Calculated properties

Calculations on Al3Ta (space group I4/mmm) (0.2 at.% excess Ta, D022 structure) with RPBE + dilute-defect thermodynamics (remark: the same calculation in r2SCAN missed its lab check on diffusion in compounds; a lower path may exist) yield an effective activation energy at 300 °C of diffusion by the Ta vacancy, formation plus migration (in the basal plane) of 5.99 eV and an effective activation energy at 300 °C of diffusion by the divacancy, formation plus migration (in the basal plane) of 5.28 eV.